DFT results

* AgBiCl4 in C2/c, no. 15: r²SCAN+rVV10 shifted to the HSE06 gap refractive index at 589 nm (at 48° from c) 2.07, refractive index at 589 nm (at 14° from a) 2.11, refractive index at 589 nm (along b) 2.16
* CaMgBr4 in P2/m, no. 10: r²SCAN+rVV10 shifted to the HSE06 gap refractive index at 589 nm (nearly perpendicular to the ab plane) 1.82, refractive index at 589 nm (along b) 1.85, refractive index at 589 nm (at 6° from a) 1.85
* Cd(H2PO4)2·2H2O in P21/c, no. 14: r²SCAN+rVV10 shifted to the HSE06 gap refractive index at 589 nm (perpendicular to the bc plane) 1.54, refractive index at 589 nm (along b) 1.58, refractive index at 589 nm (along c) 1.59
* NH4GdP4O12 in C2/c, no. 15: r²SCAN shifted to the HSE06 gap refractive index at 589 nm (at 5° from a) 1.58, refractive index at 589 nm (along b) 1.58, refractive index at 589 nm (nearly perpendicular to the ab plane) 1.61
* Na2BaPuCl8 in P2/m, no. 10: r²SCAN+rVV10 shifted to the HSE06 gap refractive index at 589 nm (along b) 1.99, refractive index at 589 nm (perpendicular to the ab plane) 2.04, refractive index at 589 nm (along a) 2.07
* Cs2BaU2O7 in I4/mmm: r²SCAN+U shifted to the HSE06 gap refractive index at 589 nm (across c) 1.96, refractive index at 589 nm (along c) 2.02
* Li3PaI7 in Cm: r²SCAN+rVV10 shifted to the HSE06 gap refractive index at 589 nm (at 12° from c) 1.86, refractive index at 589 nm (at 28° from a) 1.87, refractive index at 589 nm (along b) 1.90
* Rb4VSe4 in P42/nmc, no. 137: r²SCAN+rVV10 shifted to the HSE06 gap refractive index at 589 nm (across c) 2.04, refractive index at 589 nm (along c) 2.05
* C26H26O8 in P-1: r²SCAN+rVV10 shifted to the HSE06 gap refractive index at 589 nm (at 39° from c) 1.64, refractive index at 589 nm (at 54° from c) 1.82, refractive index at 589 nm (at 28° from b) 1.92
* Rb4AgAuBi2 in C2/m, no. 12: r²SCAN shifted to the HSE06 gap+SOC refractive index at 589 nm (along b) 2.74, refractive index at 589 nm (at 11° from c) 3.89, refractive index at 589 nm (at 11° from a) 4.64
* C12H7FeNO3S3 in P21, no. 4: r²SCAN+rVV10 shifted to the HSE06 gap refractive index at 589 nm (at 12° from a) 0.20, refractive index at 589 nm (along b) 1.74, refractive index at 589 nm (at 18° from c) 2.34
* Rb2CrSnCl6 in C2/m, no. 12: r²SCAN+U+rVV10 shifted to the HSE06 gap refractive index at 589 nm (at 4° from a) 1.93, refractive index at 589 nm (along b) 1.96, refractive index at 589 nm (nearly perpendicular to the ab plane) 2.00
* CsTlGa2Br8 in R-3, no. 148: r²SCAN+rVV10 shifted to the HSE06 gap refractive index at 589 nm (across c) 1.90, refractive index at 589 nm (along c) 1.89
* Na2CuGaF7 in C2/c: r²SCAN shifted to the HSE06 gap refractive index at 589 nm (nearly perpendicular to the ab plane) 1.40, refractive index at 589 nm (along b) 1.40, refractive index at 589 nm (at 3° from a) 1.43
* BaSrGeO4 in P21/m, no. 11: r²SCAN shifted to the HSE06 gap refractive index at 589 nm (along b) 1.76, refractive index at 589 nm (at 34° from a) 1.78, refractive index at 589 nm (at 15° from c) 1.81
* Cs2SrZn2S4 in C2/m: r²SCAN+rVV10 shifted to the HSE06 gap refractive index at 589 nm (along c) 2.12, refractive index at 589 nm (along b) 2.17, refractive index at 589 nm (perpendicular to the bc plane) 2.18
* PmCmV2O8 in I-4m2, no. 119: r²SCAN shifted to the HSE06 gap refractive index at 589 nm (across c) 2.02, refractive index at 589 nm (along c) 2.18
* C4H12N6 in P21/c, no. 14: r²SCAN+rVV10 shifted to the HSE06 gap refractive index at 589 nm (at 6° from c) 1.67, refractive index at 589 nm (along b) 1.68, refractive index at 589 nm (nearly perpendicular to the bc plane) 1.69
* C10H12N4O5S in P1, no. 1: r²SCAN+rVV10 shifted to the HSE06 gap refractive index at 589 nm (at 49° from a) 1.56, refractive index at 589 nm (at 36° from c) 1.90, refractive index at 589 nm (at 39° from b) 1.92
* SrAg2PbCl6 in R-3: r²SCAN+rVV10 shifted to the HSE06 gap refractive index at 589 nm (across c) 1.90, refractive index at 589 nm (along c) 1.93
* Co(SO4)2 in C2/m, no. 12: r²SCAN+U+rVV10 shifted to the HSE06 gap refractive index at 589 nm (along b) 1.77, refractive index at 589 nm (at 32° from a) 2.47, refractive index at 589 nm (at 41° from c) 3.65
* CsTl3Br4 in Cmmm, no. 65: r²SCAN shifted to the HSE06 gap+SOC refractive index at 589 nm (along a) 2.16, refractive index at 589 nm (along b) 2.17, refractive index at 589 nm (along c) 2.17
* Sr2ZnMoN4 in Pmmn, no. 59: r²SCAN shifted to the HSE06 gap refractive index at 589 nm (along a) 2.53, refractive index at 589 nm (along b) 2.70, refractive index at 589 nm (along c) 2.49
* AgNpBr5 in C2/c: r²SCAN+rVV10 shifted to the HSE06 gap refractive index at 589 nm (at 51° from a) 2.09, refractive index at 589 nm (along b) 2.18, refractive index at 589 nm (at 25° from c) 2.21